DFT results

akimotoite (magnesium metasilicate) (space group R-3, #148), (0001) face, 13.7 Å slab; GGA-PBEsol; electron affinity: 0.98 eV
A-type yttrium oxide (space group P-3m1, #164), (11-20) face, 3.6 Å slab; DFT-LDA; electron affinity: 2.03 eV [measured: Y2O3 (Ia-3): electron affinity 1.84 eV]
Sn3Ge5S4Se4 (space group Pm, #6), two-dimensional crystal, 1L nanosheet; PBE0@PBE (remark: doubtful); electron affinity: 3.46 eV
Cr2SOBr2, two-dimensional crystal; DFT-LDA (remark: doubtful); electron affinity: 5.19 eV